DFT results

* Mg2Zr5O12 (P1), (2-10) facet: r2SCAN γ_surf 1.15 J/m²
* Nb6AgBi (Pm-3), (100) facet: r2SCAN (remark: on the Nb side of (100), nearest to Nb) kinetic barrier to dissociation of surface-bound H2O with the r2SCAN meta-GGA 0.21 eV, TS energy for H2O bond scission calculated with the r2SCAN meta-GGA -0.63 eV
* CaSi2Se5 (Pbam): r2SCAN volume 28.8 Å³ per atom
* TlMg7RhSn15O40 (P1): HSE06 magnetization M 0.00 μB per atom
* CsNbWO5F2 (P1), (001) surface: r2SCAN+rVV10 γ_surf 0.23 J/m²
* Cs3Nb9Sb7 (Amm2): r2SCAN+rVV10 magnetization M 0.00 μB per atom
* GaNb3O9 (Pmc21): HSE06 calculated E_g (direct) 4.07 eV
* NASICON NaTi2(PO4)3: HSE06 calculated E_g (direct) 4.38 eV, ρ 2.94 g/cm³, energy above the lowest-energy combination of other phases -41 meV atom⁻¹
* Mn4SnBi3 (P63/mmc): r2SCAN+rVV10 compression modulus 57 GPa
* Cs3Ta14W8Sn2Sb4 (C2/m): r2SCAN+rVV10 formation enthalpy -0.15 eV per atom
* Bi2O2(C4O4) (C2/m), neutral oxygen-site vacancy (V_O): r2SCAN+rVV10 change in total supercell magnetisation on introducing a vacancy 0.00 Bohr magnetons
* MnTi3O8 (C2/m): a learned potential, on slabs that it relaxed and DFT didn't mean surface energy γ of the equilibrium morphology (slabs relaxed by ML force field, not by DFT) 0.74 J/m², area fraction of the dominant facet family in the Wulff shape (MLIP-relaxed slabs, no DFT relaxation) 34 %, Wulff shape flatness (MLIP-relaxed slabs, no DFT relaxation) 1.04, equilibrium morphology elongation (slabs optimised with an ML potential, not with DFT) 1.9, Wulff shape sphericity (MLIP-relaxed slabs, no DFT relaxation) 0.85
* Rb2PdGeO4 (P21): r2SCAN magnetization M 0.00 μB per atom
* RbNi2GeO3(AsO4) (R-3): r2SCAN+U+rVV10 ρ 5.00 g/cm³, energy above the lowest-energy combination of other phases 23 meV atom⁻¹
* MnV2O7 (P21): r2SCAN+U calculated E_g (direct) 2.10 eV
* K3Na3LiAl3Ge2O12 (P1): HSE06 calculated E_gap 4.70 eV